First-principles data

formula; space group; case; theory; remark; result
tetragonal Ag1 C2 Rb1; #123; As_C, 1 out of 16; r2SCAN; -; substitution energy 1.76 eV
InAlTe3; P21/c; (010) surface, 8.1 Å film; r2SCAN; -; EA 4.17 eV
inverse perovskite Sr₃SnO; -; Ge_Sn, 1 out of 7; HISS; -; "calculated largest spacing between adjacent energy levels near the Fermi level 0.343 eV; calculated E_LUMO − E_HOMO 0.343 eV"
tetragonal O4 Ta1 V1; #119; -; r2SCAN; -; "unit-cell edge length a 3.888 angstrom; cell length c 9.631 angstrom"
Cu2 S3 Zr1; -; Cu_S⁰ (next to 3 Cu and 1 Zr) in a sheet, 36 atoms/cell; r2SCAN+D3(BJ); doubtful; IP 4.39 eV
rhombohedral In1 Sc1 Se2; #160; (11-20)-oriented surface, 5.7 Å thick film; HSE06; -; EA 3.45 eV
Al6P3AsSb2; Pm; neutral P-on-Al antisite (site 5 of 6), 24-atom cell, from the pure elements; HSE06; doubtful: it includes the strain energy of another functional's geometry; energy of formation 3.06 eV
Ag2GeS3; Cmc21; Ga substituting for Ge, 1 in 6; r2SCAN; -; substitution energy -0.50 eV
tetragonal Cu2 In1 Lu2; #127; (101)-oriented surface, 9.8 Å thick film; MACE-MPA-0 (machine-learned potential); -; γ_surf 1.13 J/m^2
CaZr4Zn5; P4/mmm; (101) surface, 9.9 Å film; HSE06; doubtful: it includes the strain energy of another functional's geometry; γ_surf 1.67 J/m^2
triclinic B2 La5 N4 O2; #2; S_O, 1 out of 4; PBEsol; -; density of states within about 0.4 eV of the Fermi energy 0.248 states/eV per atom
Cs2NH5; Cm; (010) surface, 10.9 Å film; sX-LDA; -; calculated energy gap 2.82 eV
HfPtPdCu; I-4m2; (100) surface, 9.9 Å film; SOGGA; -; density of states within about 0.2 eV of the Fermi energy 0.679 states/eV per atom
ZrNbRu2; P4/mmm; neutral Ru-on-Zr antisite, 32-atom cell; PBEsol; -; density of states within about 0.4 eV of the Fermi energy 0.727 states/eV per atom
tetragonal Al5 Co4 Mn1; #123; (110)-oriented surface, 8.0 Å thick film; r2SCAN; doubtful; γ_surf 2.19 J/m^2
monoclinic C1 N3 Ti6 V2; #8; -; PBEsol; -; compression modulus 194 GPa